DFT results

With r2SCAN+D3(BJ), we obtain for TaMo2ReS8 in Pmm2 (-0.5% biaxial strain in the (010) plane) a mean atomic volume of 18 Å3/atom.
Calculations on Ti3CN2 in #164 with GFN1-xTB (tight binding) yield a bulk modulus B of 245 GPa.